Simulation summary

According to MACE-MPA-0 (machine-learned potential), wurtzite BN (uniaxial [0001] strain of +1%) has an elastic strain energy of 1.687 meV atom⁻¹ and an axial stress under uniaxial loading (tensile positive) of 9.086 GPa. At the DFT-PBEsol level, TaNbP2 [Imm2] (+3% biaxial strain parallel to (001), zero out-of-plane strain) shows a mean nearest-neighbour distance of 2.555 Å, a minimum distance from P to its nearest neighbors of 2.555 Å and a maximum distance from P to its first-shell neighbors of 2.584 Å. According to PET-OMat-S (machine-learned potential), Sn2Ge3SSe4 [Cm] (+1% biaxial strain in the (001) plane) has a volume of 25.5 A^3/atom. According to rSCAN, WMoN2 [Pmc2_1] has a volume of 10.1 A^3/atom.